DFT results

Crystal  Method  Height of the germanium atom over the uppermost atoms of the pristine surface [Å]  Displacement Δr of Ge from its nominal lattice site [Å]  Shortest d(Ge–Pd) [Å]  Bader charge on Ge [e]  Maximum host-atom displacement [Å]
Ge in place of one Pd atom 2.3 Å below the Pd(111) surface  rev-vdW-DF2  -2.18  0.08  2.67  0.60  0.03